DFT results

| Formula | Space group | System | Theory | Result |
|---|---|---|---|---|
| Mg1 Se2 Zn1 | R-3m | - | MACE-MPA-0 (machine-learned potential) | lowest optical phonon at the zone centre (negative if imaginary) 67.72 cm⁻¹ |
| InAlO3 | P63/mmc | neutral Al vacancy, 30-atom cell | LDA | net spin moment of the cell 3 μB; largest spin moment on one atom 0.547 μB |